When Al at the Hg position (site 2 of 2) in ordered Cd0.25Hg0.75Te (P-4m2) (1 in 12) is calculated with r2SCAN+rVV10+SOC (remark: doubtful: it includes the strain energy of another functional's geometry), the substitution energy is -0.01 eV.

When the Zr2TaRh (110) surface (P4/mmm) (7.0 Å film) is calculated with DFT (LDA) (remark: doubtful: it includes the strain energy of another functional's geometry), the surface energy is 2.37 J/m².

When a neutral Ti-on-Cu antisite (next to 4 Co, 4 Cu and 6 Ti) in Ti4CoCu3 (I4mm) (32-atom cell, from the pure elements) is calculated with DFT-r2SCAN, the formation energy is 0.85 eV.

When the (10-11) surface of Ta6Mo (R-3) (8.2 Å film) is calculated with DFT-HSE06, the density of states within about 0.2 eV of the Fermi level is 0.831 states/eV per atom.

When a neutral Ti vacancy (site 1 of 3) in Ti5Ga2C3 (R-3m) (40-atom cell) is calculated with DFT-r2SCAN, the mean outward shift of the defect site's first shell of neighbours is 0.092 Å and the largest shift of a host atom is 0.093 Å.

When the HfAuIn (001) surface (Cmcm) (5.1 Å film) is calculated with rev-vdW-DF2 (remark: doubtful: it includes the strain energy of another functional's geometry), the surface energy is 1.46 J/m².

When the In5PAsSb3 (010) surface (Imm2) (6.7 Å film) is calculated with DFT-HSE06, the calculated band gap is 0.62 eV.

We ran DFT-r2SCAN on Hf2CrIn (P4/mmm) and found that its volume is 18.9 Å³ per atom.

We ran DD-RSH-CAM on O at the F position (2-fold site) in Zn2SiF8 (C2/m) (1 in 24) (remark: doubtful) and found that its calculated widest gap near the Fermi level is 8.894 eV.

When RaAg2SnS4 (I222) is calculated with PET-MAD-S 1.6 (machine-learned potential), the volume is 26.7 Å³ per atom.

When Pb at the Al position in TiSi2-type RuAl2 (1 in 32) is calculated with SevenNet-l3i5+D3(BJ) (machine-learned potential), the substitution energy is 2.95 eV.

We ran r2SCAN+D3(BJ)-ATM on the (100) surface of Sr2Pd (I4/mcm) (3.7 Å film) and found that its density of states within about 0.2 eV of the Fermi level is 0.580 states/eV per atom.

We ran DFT-r2SCAN on MgAuF5 (P-1) and found that its calculated gap between filled and empty levels is 2.771 eV.

We ran DFT-PBEsol on Ti8NiIrCo2 (I4/mmm) and found that its density is 7.360 g/cm³, its mean distance to the nearest neighbour is 2.590 Å, its lattice constant a is 4.210 Å, its lattice constant c is 19.14 Å, its mean distance from Ir to its 8 nearest neighbours is 2.620 Å and its mean distance from Ni to its 8 nearest neighbours is 2.620 Å.

When neutral N in an interstitial position in Mo4Pt3Ag (Cmm2) (32-atom cell) is calculated with r2SCAN+SOC, the density of states within about 0.4 eV of the Fermi level is 0.596 states/eV per atom.

We ran PET-OMAD-S+D3(BJ) (machine-learned potential) on Sb substituting for Te (next to 2 Ga and 1 In) in In4Ga2Te3Se3 (Cm) (1 in 9) and found that its substitution energy is 0.87 eV.